Computed values

amorphous GaZnO_x (Ga/Zn = 1/5), Zn atom (bonded to 4 O at 1.97 to 2.02 Å), defect-free, quenched sample 7 | r²SCAN with semicore states (remark: such values missed their lab check; a learned potential made the glass) | quadrupole coupling C_Q of ⁶⁷Zn 21.0 MHz